According to r2SCAN, cubic SrSnO3 (Pm-3m) (at 2.5 GPa) has a computed energy gap of 2.35 eV. When SrSnO3 (perovskite, Pnma) at ambient pressure is measured, the optical gap is 4.06 eV.

At the WC level, Pt2TlS3 (P-3m1) ((0001) biaxial strain, ε_∥ = +1.5%, ε_⊥ = 0) shows a computed energy gap of 0.94 eV.

At the PBEsol level, AlPt3 (Pm-3m) (on the lattice of FePt3) shows a D(E) averaged from about 0.2 eV below to about 0.2 eV above E_F of 0.640 states/eV per atom and a mean Fermi speed of 3.915 10⁵ m/s.

According to LDA, GaS (F-43m) has an E_f of -0.25 eV per atom. Measurements on GaS (P63/mmc) find a formation enthalpy of -209.3 kJ/mol, or -1.085 eV/atom (298 K).